According to LDA, cubic FeNbAs (space group F-43m) has a harmonic mean of the directional hole effective masses of 0.879 m_0.